r2SCAN+rVV10 predicts that the reaction [C2H5S2]* + Ru(tmm)(CO)3 → [C2H5S2]Ru(tmm)(CO)2* + CO (Ru(tmm)(CO)3 = tricarbonyl(trimethylenemethane)ruthenium) at a full inhibitor layer of 1,2-ethanedithiol (bound by ethanedithiol → C2H5S2* + ½ H2; 3.4 per nm²), less one molecule per cell, on pristine TiN(100) (supercell area of 1.78 nm²) (remark: not checked against measurements; a higher saddle may lie on the way; an unconfirmed saddle; the reference layer relaxed to a lower form) has a transition-state energy referenced to the reactants at infinite separation of 0.83 eV and an activation energy from the adsorbed state of 1.73 eV. transition-state theory on r2SCAN+rVV10 predicts that the reaction Ru(EtCp)2 → C14H17Ru* + H* (by C-H scission; Ru(EtCp)2 = bis(ethylcyclopentadienyl)ruthenium) at a full inhibitor layer of (dimethylamino)dimethyl(3,3,3-trifluoropropyl)silane (bound by SiMe2(C2H4CF3)(NMe2) → SiC7H15NF3* + ½ H2; 1.9 per nm²) on pristine Ru(0001) (1.57 nm² supercell, gas pressure 10 Pa) (remark: not checked against measurements; an unconfirmed saddle; may include the layer's own decomposition; other bonds change too; the inhibitors move aside, over an unknown barrier; the true top may be higher; with estimated vibrations) has a log10 of the reactive sticking probability at 250 °C of 0.0. transition-state theory on r2SCAN+rVV10 gives the reaction MoO2Cl2 → MoO2Cl* + Cl* at a full inhibitor layer of (dimethylamino)trimethylsilane (bound by SiMe3(NMe2) → SiC5H14N* + ½ H2; 1.9 per nm²) on pristine Cu(110) (1.08 nm² supercell, gas pressure 10 Pa) (remark: not checked against measurements; from a constrained structure, not a true saddle; the product can fall back, so it assumes a further step that takes 1 s; the top may be a constrained point on the way into the layer; with estimated vibrations) a log10 of the site-normalized net reaction rate in s⁻¹ at 250 °C, with competing channels neglected of 2.6, a log10 of the site-normalized net reaction rate in s⁻¹ at 400 °C, with competing channels neglected of 1.9 and a log10 of the site-normalized net reaction rate in s⁻¹ at 550 °C, with competing channels neglected of -0.7. transition-state theory on r2SCAN+rVV10 predicts that the reaction hexyne → C6H9* + H* (by C-H scission, on the surface's metal atoms; hexyne = 3-hexyne) on bare TaN(100) (cubic, distorted) (1.54 nm² supercell, gas pressure 10 Pa) (remark: this method missed its lab check on sticking probabilities; a structure isn't fully relaxed; assumes that the H is carried off; the ideal slab's distortion is peculiar to this cell) has a log10 of the site-normalized net reaction rate in s⁻¹ at 150 °C, with competing channels neglected of 0.3, a log10 of the site-normalized net reaction rate in s⁻¹ at 250 °C, with competing channels neglected of 2.5, a log10 of the site-normalized net reaction rate in s⁻¹ at 350 °C, with competing channels neglected of 3.9 and a log10 of the site-normalized net reaction rate in s⁻¹ at 450 °C, with competing channels neglected of 4.3. optB88-vdW//r2SCAN+rVV10 gives the reaction [C4H9S]* + WOCl4 → Cl* + [C4H9S]WOCl3 at a full inhibitor layer of butanethiol (bound by BuSH → C4H9S* + ½ H2; 6.1 per nm²) on pristine W(110) (supercell area of 1.48 nm²) (remark: not checked against measurements; from a constrained structure, not a true saddle; the top may be a constrained point on the way into the layer) a transition-state energy referenced to the reactants at infinite separation of 3.07 eV. transition-state theory on r2SCAN+rVV10 predicts that the reaction [C6H5N]H* + Hf(NMe2)4 → [C6H5N]Hf(NMe2)3* + HNMe2 (Hf(NMe2)4 = tetrakis(dimethylamido)hafnium) at a full inhibitor layer of aniline (bound by aniline + OH* → C6H6N* + H2O; 4.6 per nm²), less one molecule per cell, on hydroxylated monoclinic HfO2(-111), with 2.3 terminal OH and 2.3 bridging OH per nm² (1.31 nm² cell, gas at 10 Pa) (remark: not checked against measurements; from a constrained structure, not a true saddle; the final products' energy is unknown; with estimated vibrations) has a log10 of the site-normalized net reaction rate in s⁻¹ at 150 °C, with competing channels neglected of -47.1, a log10 of the site-normalized net reaction rate in s⁻¹ at 250 °C, with competing channels neglected of -39.8 and a log10 of the site-normalized net reaction rate in s⁻¹ at 350 °C, with competing channels neglected of -34.8. transition-state theory on optB88-vdW//r2SCAN+rVV10 predicts that H2 adsorbed on hydroxylated monoclinic ZrO2(-111), with 4.5 bridging OH per nm², carrying the product of O-H* + MoCp2H2 → O-MoH2(C5H5)* + CpH (1.33 nm² supercell, gas pressure 10 Pa) (remark: not checked against measurements) has a log10 θ_eq of the intact molecule at 250 °C, neglecting reactions of -8.0. r2SCAN+rVV10 predicts that the reaction Mo(MeCp)(CO)2(NO) → Mo(MeCp)(CO)(NO)* + CO (Mo(MeCp)(CO)2(NO) = dicarbonyl(methylcyclopentadienyl)(nitrosyl)molybdenum) at a full inhibitor layer of acetic acid (bound by AcOH + OH* → C2H3O2* + H2O; 3.4 per nm²) on a-SiO2 slab with 4.1 surface OH per nm² (supercell area of 1.45 nm²) (remark: an unconfirmed saddle; one patch of a glass that a learned potential made; the slab has a lower form) has a Bader net atomic charge of the reacting O at the saddle point of -1.68 e, a Bader net atomic charge of the reacting Mo at the saddle point of 1.49 e and a Bader net atomic charge of the reacting C at the saddle point of 1.13 e. transition-state theory on HSE06-D3(BJ)//r2SCAN+rVV10 predicts that the reaction O-H* + Ru(cymene)(chd) → O-Ru(cymene)(chd·H)* (Ru(cymene)(chd) = (1,3-cyclohexadiene)(p-cymene)ruthenium) on a-Ta2O5 slab with 4.7 surface OH per nm² (1.27 nm² supercell, gas pressure 10 Pa) (remark: r2SCAN+rVV10 missed its lab check on sticking probabilities; a lower path may exist; one patch of a glass that a learned potential made; the slab has a lower form) has an Arrhenius activation energy of the surface reaction starting from the adsorbed state at 250 °C of 0.93 eV, a log10 of the forward rate constant from the adsorbed state (s⁻¹) at 250 °C of 3.1 and a log10 of the one-way (forward) rate per site in s⁻¹ at 250 °C, with no reverse reaction of 2.9. transition-state theory on optB88-vdW//r2SCAN+rVV10 predicts that tetrakis(dimethylamido)hafnium adsorbed on a full inhibitor layer of aniline (bound by aniline → aniline*; 1.3 per nm²), less one molecule per cell, on pristine Ir(111) (supercell area of 1.59 nm²) (remark: not checked against measurements; with estimated vibrations) has an Arrhenius activation energy of molecular desorption at 250 °C of 2.51 eV, a decadic logarithm of the molecular desorption rate constant in s⁻¹ at 150 °C of -5.4, a decadic logarithm of the molecular desorption rate constant in s⁻¹ at 250 °C of 0.3 and a decadic logarithm of the molecular desorption rate constant in s⁻¹ at 350 °C of 4.2. transition-state theory on rev-vdW-DF2//r2SCAN+rVV10 predicts that the reaction Ru(cymene)(chd·H)* + H2 → RuH(cymene)* + chd·H2 on amorphous TiO2 with 4.1 OH per nm², carrying the product of O-H* + Ru(cymene)(chd) → O-Ru(cymene)(chd·H)* (1.46 nm² cell, gas at 10 Pa) (remark: not checked against measurements; a lower path may exist; an approximate top, which may be no true saddle; one patch of a glass that a learned potential made) has an Arrhenius activation energy of the surface reaction starting from the adsorbed state at 250 °C of 1.10 eV, a log10 of the forward rate constant from the adsorbed state (s⁻¹) at 250 °C of -0.1, a log10 of the back-reaction rate constant in s⁻¹ at 250 °C of 6.5 and a log10 of the reactive sticking probability at 250 °C of -13.2. transition-state theory on optB88-vdW//r2SCAN+rVV10 predicts that the reaction [C6H6N]* + GaCl3 → Cl* + [C6H6N]GaCl2 at a full inhibitor layer of aniline (bound by aniline + OH* → C6H6N* + H2O; 4.5 per nm²) on amorphous Al2O3 with 7.2 OH per nm² (1.11 nm² cell, gas at 10 Pa) (remark: not checked against measurements; an unconfirmed saddle; one patch of a glass that a learned potential made; the slab has a lower form; with estimated vibrations) has a log10 of the forward rate constant from the adsorbed state (s⁻¹) at 250 °C of -3.6.